Computed values

formula; case; theory; remark; result
adsorbate-free Co (0001) facet; "Si atom (in SiH2; bonded to 2 H, and to 3 Co of the surface) of the adsorbed product of the step SiH2Cl* → SiH2* + Cl* (earlier: SiH2Cl2 dissociates at its bond to Cl), coverage 1.19 × 10¹⁴ cm⁻²"; r²SCAN ΔSCF on r²SCAN+rVV10 geometries; "its lab check passed, but had no case like this; the product may have lower forms"; Si 2p3/2 core-level binding energy (CLBE, Fermi-level reference, aligned to one measured peak) 99.14 eV
2H-AlN; Os_Al, net magnetization 1 μB (q = +2), 0 μB (q = +1); HSE06 + one-dimensional multiphonon theory; "the carrier changes its orbital on the way; from an extrapolated curve; such values missed their lab check badly, and real capture can be far faster"; "direct non-radiative multiphonon capture cross-section for holes at room temperature, defect initially in charge state +1 1.2e-22 cm²; direct non-radiative multiphonon capture cross-section for holes at 150 K, defect initially in charge state +1 9.1e-24 cm²; direct non-radiative multiphonon capture cross-section for holes at 450 K, defect initially in charge state +1 5.1e-22 cm²; Cp (300 K, direct multiphonon capture, defect charge q = +1 before capture) 1.1e-15 cm³/s; thermal activation energy of σp near 300 K, hole capture by the defect in charge state +1 0.09 eV"